DFT results

Compound & Symmetry & System & Theory & Remark & Result \\
\hline
Mo(100) slab, initially bare, with Cl surface coverage of 20.2 atoms per square nanometre & - & reaction Cl(g) → Cl(surface), 0.79 nm² cell & r2SCAN+rVV10 & this method missed its lab check; a rebuilt layer, which a real surface needn't reach; r2SCAN+rVV10's magnetism here may be an artefact & mean energy of reaction for building up this coverage from zero -3.32 eV \\
bare θ-TaN(0001), ending in Ta & - & etch step Cl2(g) → 2 Cl (each on 3 Ta) (Cl2 breaking its Cl-Cl bond), 0.89 nm² cell & r2SCAN+rVV10 & not checked against measurements; its electronic state is in doubt; the surface is metastable, as it has a lower form & energy of the product relative to the separated reactants -7.59 eV \\
fluorinated anatase TiO2(101), with 5.2 terminal F and 5.2 bridging F per nm² & - & surface O atom (bonded to 3 Ti; 2.5 Å below the surface's top heavy atom; one of 6 alike) & r2SCAN on r2SCAN+rVV10 geometries & - & ground-state q_Bader(O) -1.16 e; Bader charge on O in the core-hole state, including the charge of the hole -0.75 e \\
Si0.5Ge0.5(100), with OH on each dimer's Si and H on its Ge, on alternate sides of the row & - & reaction Ge-H* + aniline → Ge-NHPh* + H2, 1.22 nm² cell, gas at 10 Pa & transition-state theory on ωB97M-V//r2SCAN+rVV10 & r2SCAN+rVV10 missed its lab check on sticking probabilities; one random arrangement of the alloy; with estimated vibrations & log10[k(250 °C)/s⁻¹] for the adsorbed precursor state reacting -5.0 \\
transition state of the gas-phase silylation WH2Cp2 + SiH2Cl2 → WH(SiHCl2)Cp2 + H2 & - & singlet path & ωB97X-D3(BJ) & - & bond-breaking W···H distance 1.91 Å; Mayer bond index of the breaking W···H bond 0.38; bond-breaking H···Si distance 1.69 Å; Mayer bond index of the breaking H···Si bond 0.56; incipient W–Si bond distance 2.58 Å; W–Si Mayer bond order (forming bond) 0.78 \\
Ni occupying a single Al vacancy 5.5 Å below the γ-TiAl(110) surface with Al termination & - & indices of the four-atom cell & rev-vdW-DF2 & - & Ni height above the topmost atoms of the clean surface -5.57 Å; distance of Ni from the ideal lattice position 0.02 Å; minimum Ni–Al interatomic distance 2.70 Å; minimum Ni–Ti interatomic distance 2.80 Å; q_Bader(Ni) -1.34 e; maximum host-atom displacement Δr_max 0.13 Å \\
gas-phase dissociation Cu(acac)(CO) → Cu(acac) + CO & - & acac: acetylacetonato & B2GP-PLYP-D3(BJ)//ωB97X-D3(BJ) & not checked against measurements & bond cleavage energy at 0 K 1.73 eV \\
amorphous SiO2 with 4.1 OH/nm² & - & reaction O-H* + Hf(NEtMe)4 → O-Hf(NEtMe)3* + HNEtMe (Hf(NEtMe)4 = tetrakis(ethylmethylamido)hafnium) at a full inhibitor layer of trimethoxy(propyl)silane (bound by Si(nPr)(OMe)3 + H* → SiC5H13O2* + CH4O; 2.8 per nm²), less one molecule per cell,, 1.45 nm² cell & rev-vdW-DF2//r2SCAN+rVV10 & not checked against measurements; one patch of a glass that a learned potential made; the slab has a lower form & E(adsorbed products) − E(separated reactants) -1.09 eV; overall reaction energy, separated reactants to separated products -0.49 eV \\
gas-phase dissociative attachment (e + GeF(OH)3 → OH⁻ + GeF(OH)2) & - & - & B2GP-PLYP-D3(BJ)//ωB97X-D3(BJ) & not checked against measurements & Eth (thermochemical, 0 K) 2.71 eV \\
m-HfO2 (-101) slab in vacuum (P21/c, 8 cation layers) & - & with 3 NH3 taken up on each face per 35 Å² cell & one-shot HSE06 on r2SCAN+rVV10 orbitals and geometries & not checked against measurements; the lowest empty level may be a vacuum state; some molecules are loosely bound and turn easily; sensitive to the arrangement of H; the k-mesh can miss a band edge & electron affinity referenced to the higher of the slab's two vacuum levels 1.14 eV; EA (lower-vacuum-level face) 0.62 eV; computed band gap Eg (counting any surface states) 4.30 eV \\
an isolated pair of neutral Rh and Pd atoms & - & lowest electronic state found, spin-unrestricted & scalar-relativistic ωB97M-V & unlike r2SCAN's & N↑ − N↓ at 0.7 Å separation 3; N↑ − N↓ at 0.8 Å separation 3; N↑ − N↓ at 1.6 Å separation 1 \\
hydroxylated monoclinic ZrO2(-111) with 2.3 terminal OH, 2.3 bridging OH and 2.3 H2O per nm², with NH3 adsorbed & - & coverage 0.75 per nm², intact & HSE06-D3//r2SCAN+rVV10 & not checked against measurements & ΔE_ads (negative means binding) -1.14 eV \\
MgO & Fm-3m & Al on Mg's site next to a vacancy of Mg, in the lowest form on its migration path & DFT-r2SCAN & a rival form or path lies close; not checked against measurements & P_min (q = -1, EF at VBM), lowest principal value of the elastic dipole tensor Pij (P > 0 for expansion) -1.9 eV; elastic dipole P_mid (intermediate eigenvalue, positive for outward expansion of the crystal), charge -1, EF = VBM -1.9 eV; largest principal value of the elastic dipole tensor in charge state -1 with the Fermi level at the VBM (positive for lattice expansion) -0.6 eV \\
Si–Cl scission by aqueous HF2⁻ in Si(OSiH3)2(OH)-Cl (cluster model for residual chlorine in SiO2) & - & 3 further explicit waters, etchant at 1 mol/L, direct path with no adduct & LC-ωPBE-D3(BJ)/SMD//B3LYP-D4 & this method missed its lab check & Gibbs free energy barrier at 25 °C (largest rise from the reactants or any preceding minimum) 46.3 kJ/mol; log10 of the pseudo-first-order Eyring rate constant per bond in s⁻¹ at 25 °C and 1 mol/L etchant 4.7 \\
amorphous gallium zinc oxide with an atomic Ga:Zn ratio of 2:1 & - & O atom (bonded to 2 Ga and 1 Zn at 1.79 to 1.96 Å), defect-free, quenched sample 1 & r2SCAN with semicore states & such values missed their lab check; a learned potential made the glass & nuclear quadrupole coupling constant C_Q of ¹⁷O 5.86 MHz \\
the reaction Ru(Me-amd)2(CO)2(g) + 10 H2O(g) → Ru(s) + 6 CO2(g) + 4 HCN(g) + 17 H2(g) & - & Me-amd: N,N'-dimethylacetamidinate & ωB97M(2) with measured sublimation enthalpies & the same calculation in ωB97M-V missed its lab check & enthalpy change of the reaction at 298 K 9.23 eV \\